Q: What does DD-PBE0 + transition-state theory with r²SCAN prefactors give for V_O + 2H defect complex in low-density amorphous InGaZnO4 (5.24 g cm⁻³) (mean over sites) (remark: a learned potential made the glass; not checked against measurements)?
A: The lg(k/s⁻¹) for the lowest-barrier H jump from metal to metal at 100 °C in charge state 0 is 2.4, the lg(k/s⁻¹) for the lowest-barrier H jump from metal to metal at 250 °C in charge state 0 is 5.4 and the lg(k/s⁻¹) for the lowest-barrier H jump from metal to metal at 400 °C in charge state 0 is 7.1.